Simulation summary

Calculations on the (110) surface of Rh2ZnGe in P4/mmm (6.4 Å film) with HSEsol (remark: doubtful: it includes the strain energy of another functional's geometry) yield an E_surf of 1.53 J/m2.
With GGA-PBEsol, we obtain for indium replacing silver in rhombohedral AgCu6 in R-3 (1/4 substitution) an energy of substitution of -0.24 eV.
With r²SCAN+rVV10, we obtain for the (11-20) surface of Ba2NiCu in R3m (6.4 Å film) a N(E) within ~0.2 eV of EF of 0.564 states/eV per atom.
With PBEsol+DMFT, we obtain for the (100) surface of tetragonal Sr2CuCrO3S in P4/nmm (film thickness 3.9 Å) a largest paramagnetic-state d-shell local moment at long times of 2.886 μ_B and a maximum short-time (τ = 0) d-shell moment of 3.028 μ_B.